Calculated properties

crystal; symmetry; method; result
monoclinic Y3RuGa3; #12; r²SCAN; "4d-projected electron count per Y site in the occupied bands 1.9; mean energy of the filled yttrium 4d states measured from the Fermi level -1.79 eV; 4d-projected electron count per Ru site in the occupied bands 7.5; mean energy of the filled ruthenium 4d states measured from the Fermi level -1.85 eV; 4s-projected electron count per Ga site in the occupied bands 1.1; mean energy of the filled gallium 4s states measured from the Fermi level -6.40 eV"
RbK2Te3; Cmcm; r2SCAN+rVV10; "4p-projected electron count per Rb site in the occupied bands 6.0; mean energy of the filled rubidium 4p states measured from the Fermi level -11.53 eV; 3p-projected electron count per K site in the occupied bands 6.0; mean energy of the filled potassium 3p states measured from the Fermi level -14.22 eV; 5s-projected electron count per Te site in the occupied bands 1.9; mean energy of the filled tellurium 5s states measured from the Fermi level -10.29 eV"